{"compound": "reaction AlH2(NH3)(g) + e⁻ → AlH2⁻(g) + NH3(g)", "method": "ωB97M-V//ωB97X-D3(BJ)", "remark": "not checked against measurements", "thermochemical reaction threshold ΔE(0 K) [eV]": -0.19}
{"compound": "the gas-phase ion-pair formation e⁻ + HOI → IO⁺ + H⁻ + e⁻", "method": "B2GP-PLYP-D3(BJ)//ωB97X-D3(BJ)", "remark": "not checked against measurements", "thermochemical reaction threshold ΔE(0 K) [eV]": 13.17}
{"compound": "gas-phase dissociative electron attachment e⁻ + TeMe(CF3) → TeMe + CF3⁻", "method": "ωB97M-V//ωB97X-D3(BJ)", "remark": "not checked against measurements", "thermochemical reaction threshold ΔE(0 K) [eV]": 0.43}
{"compound": "gas-phase dissociative ionization e⁻ + Ru(C4H6)(CO)2 → Ru(CO)2⁺ + 1,3-C4H6 + 2 e⁻", "system": "ligand: butadiene", "method": "PBE0-D3(BJ)//ωB97X-D3(BJ)", "remark": "not checked against measurements", "thermochemical reaction threshold ΔE(0 K) [eV]": 10.17}